## amorphous HfO2 with 6.7 OH per nm², HfCl4 adsorbed on a full inhibitor layer of methanethiol (bound by MeSH + OH* → CH3S* + H2O; 3.3 per nm²), 1.19 nm² cell
transition-state theory on rev-vdW-DF2//r2SCAN+rVV10 results
remark: not checked against measurements; one patch of a glass that a learned potential made; with estimated vibrations
Arrhenius desorption activation energy of the intact molecule at 250 °C: 1.19 eV
150 °C rate constant for desorption as the intact molecule, as log10(k/s⁻¹): 3.5
250 °C rate constant for desorption as the intact molecule, as log10(k/s⁻¹): 6.2
350 °C rate constant for desorption as the intact molecule, as log10(k/s⁻¹): 8.0

## amorphous SiO$_2$ dried to 1.4 free OH per nm², with strained Si atoms exposed, HfCl4 adsorbed, supercell area of 1.45 nm²
transition-state theory on optB88-vdW//r2SCAN+rVV10 results
remark: not checked against measurements; one patch of a glass that a learned potential made; the slab has a lower form
Arrhenius desorption activation energy of the intact molecule at 250 °C: 1.14 eV
150 °C rate constant for desorption as the intact molecule, as log10(k/s⁻¹): 3.5
250 °C rate constant for desorption as the intact molecule, as log10(k/s⁻¹): 6.2
350 °C rate constant for desorption as the intact molecule, as log10(k/s⁻¹): 7.9
450 °C rate constant for desorption as the intact molecule, as log10(k/s⁻¹): 9.1

## amorphous Al$_2$O$_3$ with 7.2 OH per square nanometre, following O-H* + MoO$_2$Br$_2$ → O-MoO$_2$Br* + HBr, H2 adsorbed, supercell area of 1.11 nm²
transition-state theory on ωB97M-V//r2SCAN+rVV10 results
remark: not checked against measurements; one patch of a glass that a learned potential made; the slab has a lower form
Arrhenius desorption activation energy of the intact molecule at 250 °C: 0.04 eV
150 °C rate constant for desorption as the intact molecule, as log10(k/s⁻¹): 12.7
250 °C rate constant for desorption as the intact molecule, as log10(k/s⁻¹): 12.8
350 °C rate constant for desorption as the intact molecule, as log10(k/s⁻¹): 12.9
450 °C rate constant for desorption as the intact molecule, as log10(k/s⁻¹): 12.9

## 4H-SiC(0001) with each outermost Si atom capped by a single OH, tetrakis(tert-butoxo)hafnium adsorbed, supercell area of 1.80 nm²
transition-state theory on optB88-vdW//r2SCAN+rVV10 results
remark: not checked against measurements; on the hexagonally stacked one of this polytype's two terraces
Arrhenius desorption activation energy of the intact molecule at 250 °C: 1.00 eV
150 °C rate constant for desorption as the intact molecule, as log10(k/s⁻¹): 7.4
250 °C rate constant for desorption as the intact molecule, as log10(k/s⁻¹): 9.7
350 °C rate constant for desorption as the intact molecule, as log10(k/s⁻¹): 11.3
450 °C rate constant for desorption as the intact molecule, as log10(k/s⁻¹): 12.3

## bare WC(0001), ending in W, bis(cyclopentadienyl)ruthenium adsorbed, 0.88 nm² cell
transition-state theory on r2SCAN+rVV10 results
remark: not checked against measurements; a lower, reacted state exists; the adsorbed molecule has a nearly broken bond
Arrhenius desorption activation energy of the intact molecule at 250 °C: 2.46 eV
log₁₀ of the Arrhenius prefactor for desorption of the intact molecule, in s⁻¹, at 250 °C: 18.6
150 °C rate constant for desorption as the intact molecule, as log10(k/s⁻¹): -10.7
250 °C rate constant for desorption as the intact molecule, as log10(k/s⁻¹): -5.1
350 °C rate constant for desorption as the intact molecule, as log10(k/s⁻¹): -1.3
450 °C rate constant for desorption as the intact molecule, as log10(k/s⁻¹): 1.4

## clean Mo(110), Mo(CO)6 adsorbed on a full inhibitor layer of diethyl sulfide (bound by Et2S → C2H5S* + C2H5*; 2.6 per nm²), supercell area of 1.54 nm²
transition-state theory on rev-vdW-DF2//r2SCAN+rVV10 results
remark: not checked against measurements; with estimated vibrations
Arrhenius desorption activation energy of the intact molecule at 250 °C: 0.38 eV
150 °C rate constant for desorption as the intact molecule, as log10(k/s⁻¹): 11.9
250 °C rate constant for desorption as the intact molecule, as log10(k/s⁻¹): 12.8

## clean Ru(0001), tris(tert-butoxy)(hydroxy)silane adsorbed on a full inhibitor layer of aniline (bound by aniline → C6H6N* + ½ H2; 1.9 per nm²), supercell area of 1.57 nm²
transition-state theory on r2SCAN+rVV10 results
remark: not checked against measurements; with estimated vibrations
Arrhenius desorption activation energy of the intact molecule at 250 °C: 1.46 eV
log₁₀ of the Arrhenius prefactor for desorption of the intact molecule, in s⁻¹, at 250 °C: 19.7
150 °C rate constant for desorption as the intact molecule, as log10(k/s⁻¹): 2.3
250 °C rate constant for desorption as the intact molecule, as log10(k/s⁻¹): 5.6
350 °C rate constant for desorption as the intact molecule, as log10(k/s⁻¹): 7.9

## amorphous WO$_3$, OH coverage 4.1 nm⁻² (native WOx model), H2 adsorbed on a full inhibitor layer of acetic acid (bound by AcOH + OH* → C2H3O2* + H2O; 3.4 per nm²), supercell area of 1.46 nm²
transition-state theory on optB88-vdW//r2SCAN+rVV10 results
remark: r2SCAN+rVV10 missed its lab check on layers' densities and losses; one patch of a glass that a learned potential made; the reference surface relaxed to a lower form
Arrhenius desorption activation energy of the intact molecule at 250 °C: 0.06 eV
150 °C rate constant for desorption as the intact molecule, as log10(k/s⁻¹): 11.9
250 °C rate constant for desorption as the intact molecule, as log10(k/s⁻¹): 12.1
350 °C rate constant for desorption as the intact molecule, as log10(k/s⁻¹): 12.2
450 °C rate constant for desorption as the intact molecule, as log10(k/s⁻¹): 12.2

## bare TiN(100) surface, bis(N,N'-diisopropylacetamidinato)manganese adsorbed, supercell area of 1.78 nm²
transition-state theory on rev-vdW-DF2//r2SCAN+rVV10 results
remark: not checked against measurements
Arrhenius desorption activation energy of the intact molecule at 250 °C: 2.03 eV
150 °C rate constant for desorption as the intact molecule, as log10(k/s⁻¹): -0.7
250 °C rate constant for desorption as the intact molecule, as log10(k/s⁻¹): 4.0
350 °C rate constant for desorption as the intact molecule, as log10(k/s⁻¹): 7.1
450 °C rate constant for desorption as the intact molecule, as log10(k/s⁻¹): 9.4

## Si(100)-2×1 fully covered by H–Si–Si–OH dimers with the same orientation along the row, tricarbonyl(trimethylenemethane)ruthenium adsorbed, supercell area of 1.18 nm²
transition-state theory on optB88-vdW//r2SCAN+rVV10 results
remark: not checked against measurements
Arrhenius desorption activation energy of the intact molecule at 250 °C: 0.57 eV
150 °C rate constant for desorption as the intact molecule, as log10(k/s⁻¹): 10.6
250 °C rate constant for desorption as the intact molecule, as log10(k/s⁻¹): 11.9
350 °C rate constant for desorption as the intact molecule, as log10(k/s⁻¹): 12.7

## clean c-TaN(100), distorted, bis(ethylbenzene)molybdenum adsorbed, supercell area of 1.54 nm²
transition-state theory on rev-vdW-DF2//r2SCAN+rVV10 results
remark: not checked against measurements; a structure isn't fully relaxed; its electronic state is in doubt; the adsorbed molecule has a nearly broken bond; the ideal slab's distortion is peculiar to this cell
Arrhenius desorption activation energy of the intact molecule at 250 °C: 1.17 eV
150 °C rate constant for desorption as the intact molecule, as log10(k/s⁻¹): 5.1
250 °C rate constant for desorption as the intact molecule, as log10(k/s⁻¹): 7.8
350 °C rate constant for desorption as the intact molecule, as log10(k/s⁻¹): 9.6
450 °C rate constant for desorption as the intact molecule, as log10(k/s⁻¹): 10.9

## clean Cu(110), MoCl5 adsorbed on a full inhibitor layer of butanethiol (bound by BuSH → C4H9S* + ½ H2; 5.6 per nm²), less one molecule per cell,, supercell area of 1.08 nm²
transition-state theory on optB88-vdW//r2SCAN+rVV10 results
remark: not checked against measurements; it binds more strongly between the inhibitors; the adsorbed precursor is ionized, so this holds only at about one per cell; with estimated vibrations
Arrhenius desorption activation energy of the intact molecule at 400 °C: 1.27 eV
250 °C rate constant for desorption as the intact molecule, as log10(k/s⁻¹): 4.6
400 °C rate constant for desorption as the intact molecule, as log10(k/s⁻¹): 7.3
550 °C rate constant for desorption as the intact molecule, as log10(k/s⁻¹): 9.0

## (2×1)-O/W(110) with 1/2 ML of O at 3-fold sites, bis(ethylcyclopentadienyl)ruthenium adsorbed, supercell area of 1.13 nm²
transition-state theory on r2SCAN+rVV10 results
remark: not checked against measurements
Arrhenius desorption activation energy of the intact molecule at 250 °C: 0.96 eV
log₁₀ of the Arrhenius prefactor for desorption of the intact molecule, in s⁻¹, at 250 °C: 17.2
150 °C rate constant for desorption as the intact molecule, as log10(k/s⁻¹): 5.8
250 °C rate constant for desorption as the intact molecule, as log10(k/s⁻¹): 8.0
350 °C rate constant for desorption as the intact molecule, as log10(k/s⁻¹): 9.4
450 °C rate constant for desorption as the intact molecule, as log10(k/s⁻¹): 10.4

## clean Ir(111), MoCl5 adsorbed on a full inhibitor layer of aniline (bound by aniline → aniline*; 1.3 per nm²), supercell area of 1.59 nm²
transition-state theory on optB88-vdW//r2SCAN+rVV10 results
remark: not checked against measurements; with estimated vibrations
Arrhenius desorption activation energy of the intact molecule at 400 °C: 3.75 eV
250 °C rate constant for desorption as the intact molecule, as log10(k/s⁻¹): -17.0
400 °C rate constant for desorption as the intact molecule, as log10(k/s⁻¹): -9.0
550 °C rate constant for desorption as the intact molecule, as log10(k/s⁻¹): -3.9

## Co(0001) with 1 ML of H in fcc hollow sites, tricarbonyl(trimethylenemethane)ruthenium adsorbed, supercell area of 0.84 nm²
transition-state theory on r2SCAN+rVV10 results
remark: not checked against measurements; another reaction may be faster
Arrhenius desorption activation energy of the intact molecule at 250 °C: 0.40 eV
log₁₀ of the Arrhenius prefactor for desorption of the intact molecule, in s⁻¹, at 250 °C: 16.8
150 °C rate constant for desorption as the intact molecule, as log10(k/s⁻¹): 12.0
250 °C rate constant for desorption as the intact molecule, as log10(k/s⁻¹): 12.9

## bare C54-TiSi2(001), tetrakis(dimethylamido)hafnium adsorbed on a full inhibitor layer of acetic acid (bound by AcOH → C2H3O2* + H*; 3.2 per nm²), less one molecule per cell,, 1.57 nm² cell
transition-state theory on r2SCAN+rVV10 results
remark: not checked against measurements; the slab has a lower form; with estimated vibrations
Arrhenius desorption activation energy of the intact molecule at 250 °C: 2.27 eV
150 °C rate constant for desorption as the intact molecule, as log10(k/s⁻¹): -2.9
250 °C rate constant for desorption as the intact molecule, as log10(k/s⁻¹): 2.3
350 °C rate constant for desorption as the intact molecule, as log10(k/s⁻¹): 5.8